Compound	Space group	Case	Functional	Remark	Result
NiIrAlGe2	P4mm	(001) surface, slab: large	DFT (r2SCAN)	-	r2SCAN-calculated hydrogen adsorption energy ΔE_H -0.21 eV
(10-1)-oriented monoclinic tantalum trisulphide surface	-	-	DFT (r2SCAN)	-	r2SCAN-calculated hydrogen adsorption energy ΔE_H 0.38 eV
(001)-oriented Sr2LaV2O7 surface	No. 139	slab: large	DFT (r2SCAN)	-	r2SCAN-calculated hydrogen adsorption energy ΔE_H 0.43 eV
(100)-oriented CuAsTe surface	No. 62	slab: large	DFT (r2SCAN)	-	r2SCAN-calculated hydrogen adsorption energy ΔE_H 0.76 eV; r2SCAN-calculated chlorine adsorption energy ΔE_Cl -0.25 eV; E_ads(H) − E_ads(Cl) (r2SCAN) 1.02 eV
(105)-oriented Fe5Al4Si surface	No. 123	-	DFT (r2SCAN)	-	r2SCAN-calculated hydrogen adsorption energy ΔE_H -0.43 eV
(001)-oriented Ni15Zn12Al2As2 surface	No. 12	-	DFT (r2SCAN)	-	r2SCAN-calculated hydrogen adsorption energy ΔE_H 0.16 eV; CO adsorption energy (r2SCAN) -0.82 eV; r2SCAN adsorption energy of H relative to that of CO 0.98 eV
KTi2S4	P21/m	(001) surface, slab: large	DFT (r2SCAN)	-	r2SCAN-calculated hydrogen adsorption energy ΔE_H 0.73 eV
Ta3Au	P4mm	(001) surface	DFT (r2SCAN)	-	r2SCAN-calculated hydrogen adsorption energy ΔE_H -0.15 eV
(001)-oriented Ti2MnCu2Cd2 surface	No. 139	slab: large	DFT (r2SCAN)	-	r2SCAN-calculated hydrogen adsorption energy ΔE_H 0.28 eV
ordered HfGe0.5Si1.5	No. 38	slab: large	DFT (r2SCAN)	-	r2SCAN-calculated hydrogen adsorption energy ΔE_H -0.56 eV
(100)-oriented A15 Mo3Ga surface	No. 223	slab: large	DFT (r2SCAN)	-	r2SCAN-calculated hydrogen adsorption energy ΔE_H -1.00 eV
(0001)-oriented Ni3CdInS2 surface	No. 166	-	DFT (r2SCAN)	-	r2SCAN-calculated hydrogen adsorption energy ΔE_H -0.19 eV
Pd5In2Al	Pbam	(201) surface, slab: large	DFT (r2SCAN)	-	r2SCAN-calculated hydrogen adsorption energy ΔE_H -0.47 eV; r2SCAN-calculated sulfur adsorption energy ΔE_S -1.17 eV; E_ads(H) − E_ads(S) (r2SCAN) 0.71 eV
(001)-oriented ScHfN2 surface	No. 129	slab: large	DFT (r2SCAN)	-	r2SCAN-calculated hydrogen adsorption energy ΔE_H -0.52 eV
(010)-oriented CrB-type calcium monosilicide surface	-	-	DFT (r2SCAN)	-	r2SCAN-calculated hydrogen adsorption energy ΔE_H -0.09 eV; NH2 adsorption energy (r2SCAN) -0.97 eV; r2SCAN adsorption energy of H relative to that of NH2 0.88 eV
ScCoC	P42/mmc	(001) surface, slab: large	DFT (r2SCAN)	-	r2SCAN-calculated hydrogen adsorption energy ΔE_H -1.27 eV
(101)-oriented MgPt surface	No. 123	slab: large	DFT (r2SCAN)	-	r2SCAN-calculated hydrogen adsorption energy ΔE_H -0.64 eV; r2SCAN-calculated sulfur adsorption energy ΔE_S -1.36 eV; E_ads(H) − E_ads(S) (r2SCAN) 0.72 eV
(010)-oriented Pd3Pb3Bi4 surface	No. 63	slab: large	DFT (r2SCAN)	-	r2SCAN-calculated hydrogen adsorption energy ΔE_H 0.05 eV; CO adsorption energy (r2SCAN) -1.12 eV; r2SCAN adsorption energy of H relative to that of CO 1.17 eV
Ca3Pd4Sn13	Pm-3n	slab: large	DFT (r2SCAN)	−0.02 eV on another face	r2SCAN-calculated hydrogen adsorption energy ΔE_H 0.21 eV
(113)-oriented ordered TiGe0.5Si1.5 surface	No. 38	-	DFT (r2SCAN)	-	r2SCAN-calculated hydrogen adsorption energy ΔE_H -0.32 eV; CO adsorption energy (r2SCAN) -1.36 eV; r2SCAN adsorption energy of H relative to that of CO 1.04 eV
(001)-oriented Ni7Pt4Te surface	No. 139	-	DFT (r2SCAN)	-	r2SCAN-calculated hydrogen adsorption energy ΔE_H 0.08 eV; CO adsorption energy (r2SCAN) -0.05 eV; r2SCAN adsorption energy of H relative to that of CO 0.13 eV
Ni4O3	P2/m	(001) surface, slab: large	DFT (r2SCAN)	-	r2SCAN-calculated hydrogen adsorption energy ΔE_H 0.38 eV; r2SCAN-calculated sulfur adsorption energy ΔE_S 1.14 eV; E_ads(H) − E_ads(S) (r2SCAN) -0.76 eV
(021)-oriented Ti3WC4 surface	No. 65	slab: large	DFT (r2SCAN)	-	r2SCAN-calculated hydrogen adsorption energy ΔE_H 0.05 eV; r2SCAN-calculated sulfur adsorption energy ΔE_S -0.69 eV; E_ads(H) − E_ads(S) (r2SCAN) 0.74 eV
(10-14)-oriented CuTiSe2 surface	No. 160	slab: large	DFT (r2SCAN)	-	r2SCAN-calculated hydrogen adsorption energy ΔE_H 0.33 eV; CO adsorption energy (r2SCAN) -0.95 eV; r2SCAN adsorption energy of H relative to that of CO 1.29 eV